crystal, symmetry, functional, calculated electronic band gap [eV], expt.
C40 NbSi2, P6222, GGA-PBEsol, 0.00, "band gap 0 eV (a metal, no gap)"